AuGaTe2 [I-42d], +2.4% uniaxial strain along [110]
functional: HSE06
E(ε) − E(0): 2.965 meV per atom
axial stress under uniaxial loading (tensile positive): 1.311 GPa